First-principles data

Ta2NbW2Si4 (space group C2/m) was studied in r²SCAN, where its average first-shell bond length around the Si site equals 2.848 Å.
Y3Co2Si3 (space group C2/m) was studied in r²SCAN, where its average first-shell bond length around the Si site equals 2.907 Å.